Compound & Symmetry & Case & Functional & VBM depth below vacuum [eV] \\
\hline
hexagonal Li3P & P63/mmc & (11-20) surface, 8.5 Å film & GGA-PBE & 3.92 \\
orthorhombic gallium aluminum arsenide (GaAl$_{4}$As$_{5}$) & No. 44 & (100) facet, 6.1 Å film & GGA-PBE & 5.29 \\